DFT results

Calculations on Nb₂Sr₃As₄ (space group P2) with r2SCAN yield a net magnetization of 0.02 μ_B/atom. With HSE06, we obtain for IrNi₂O₅ (space group P1̄) an E_form of -0.95 eV per atom. Calculations on MoSe (space group Pnma) with r2SCAN+rVV10 yield a volume of 16.5 Å^3/atom. With r2SCAN+rVV10, we obtain for NiMg₂P₂ (space group P3̄m1) a net magnetization of 0.00 μ_B/atom. With the learned potential PET-OMATPES, at its own relaxed structure and not DFT's, we obtain for VLaF₇ (space group Pmmn) a volume after relaxation with a machine learning potential of 12.82 Å^3/atom, a MLFF-predicted E_form after MLFF relaxation of -3.693 eV per atom and a MLIP energy above competing phases (MLIP-relaxed structures) of 25 meV/atom. Calculations on TaSnCu₂Te₅ (space group P1) with r2SCAN+rVV10 yield a net magnetization of 0.00 μ_B/atom. Calculations on Ni₂Mn (space group Immm) with r2SCAN yield a net magnetization of 0.00 μ_B/atom. With r2SCAN, we obtain for BaB₆O (space group P4/mmm) an E_form of -0.84 eV per atom. With r2SCAN+rVV10, we obtain for InGeTe (space group R3̄m) a shear modulus of 19 GPa and an E-modulus of 46 GPa. With r2SCAN+rVV10, we obtain for B₂AsP (space group I4̄2d) an E_form of -0.30 eV per atom. With r2SCAN, we obtain for Al₂GaCo (space group P3̄m1) a largest local moment of 0.37 μ_B, a Js of 0.06 T and an abs((N_↑ − N_↓)/(N_↑ + N_↓)) at EF of 2 %. Calculations on Cu₇LuO₁₂ (space group Im3̄) with r2SCAN+U yield a shear modulus of 99 GPa and an E-modulus of 256 GPa.